First-principles data

the ScTi4Ir5(110) surface in P4/mmm (thickness t = 8.3 Å) was studied in HSEsol (remark: doubtful), where its electronic density of states near the Fermi level (within about 0.2 eV) equals 0.439 states/eV per atom.